Calculated properties

Q: What does HSE06 at r2SCAN's lattice give for Be on Ga's site in beta-Ga2O3 (C2/m) (charge -1, at a 4-fold site of Ga, Cs symmetry)?
A: The mean distance from Be to 3 O neighbours (for the defect's Be) is 1.659 Å.

Task: estimate the optB88-vdW//rev-vdW-DF2 result for the reaction CH3CH2I* → CH3CHI* + H* on Mo(110) precovered with 5.3 I per nm² (1.12 nm² cell) (remark: the same calculation in rev-vdW-DF2 missed its lab check on clean surfaces' barriers; the layer rearranges into a higher form than its reference, and a lower one may exist; the barrier may be too high, as the path starts above the reactants' lowest state).
Answer: reverse activation barrier from the separately adsorbed products 0.75 eV

Q: What does r2SCAN on r2SCAN+rVV10 geometries give for 2H-phase WSe₂ (P63/mmc) with 12.5% substitution of V for W (dopant density 2.0×10²¹ cm⁻³) (bulk layered material, ordered neutral dopants, lattice constants fixed at pristine r2SCAN+rVV10 values, SOC neglected) (remark: the same calculation in HSE06 missed its lab check; the sampled k-points may miss some valleys)?
A: The optical effective mass (undoped host with as many holes in jellium) is 0.911 m_e and the unscreened plasma energy (undoped host with as many holes in jellium) is 1.75 eV.

Q: What does RPBE//rev-vdW-DF2 give for Rh(acac) + O → Rh + CH₃C(O)₂CHC(CH₃)O, all species adsorbed, on Rh(100) (acac: acetylacetonate) (remark: this method puts whole depositions too far uphill)?
A: The reaction energy (each species adsorbed separately) is 0.57 eV.

Task: estimate the r2SCAN+rVV10 on rev-vdW-DF2 geometries result for an ordered monolayer of the phosphonic acid C11H23O3P (R-PO(OH)2 → RPO3H* + ½ H2, R = undec-10-enyl) on pristine Ir(111) (5.24 × 10¹⁴ molecules/cm², 1 per cell) (remark: not checked against measurements).
Answer: work function of the uncoated surface 5.64 eV

Task: estimate the LAK on r2SCAN geometries result for an O atom (bonded to 3 Zn; 3.05 Å from the defect) at an O vacancy holding two H (charge +2; as one H on metal and a hydroxyl; the missing O was bonded to 1 Ga and 3 Zn; nearest metals Zn at 1.7 Å, Zn at 2.0 Å, Zn at 2.9 Å, Ga at 3.0 Å and Zn at 3.1 Å) in non-crystalline Ga-Zn oxide of metal composition Ga:Zn = 1:2 (remark: such values missed their lab check; a learned potential made the glass; includes a lasting rearrangement of the glass; the sign means little, as η is near 1).
Answer: quadrupole coupling C_Q of ¹⁷O -3.80 MHz

Task: estimate the DD-r2SCAN result for the (Y_Hf–C_O) defect complex in ordered Hf₀.₅Zr₀.₅O₂ (Pc) (ordered alloy, lowest-energy configuration for each charge state) (remark: the pair may not be bound; the supercell may bias an open shell's anisotropy; not checked against measurements).
Answer: slope of the formation energy with tensile biaxial strain in the (001) plane (charge -2, Fermi level at the valence band top) -251 meV/% and slope of the formation energy with tensile strain under uniaxial stress along [100] (charge -2, Fermi level at the valence band top) -35 meV/%

Task: estimate the r2SCAN+rVV10 result for the reaction Ta-N + CH3OH → Ta-OCH3 + H-N of one molecule with one Ta-N bond in glassy Ta₃N₅ (one site selected for a low-lying product, d(Ta–N) = 1.91 Å, ∠Ta–N–Ta = 95° and 112° involving this bond, attacked Ta with 6 N neighbors, leaving N with 3 Ta) (remark: a learned potential made the glass; other bonds change too; the molecule falls apart with no barrier; the attacked bond doesn't fully break).
Answer: zero-point correction to the reaction energy (from the free gas and the empty glass) 0.13 eV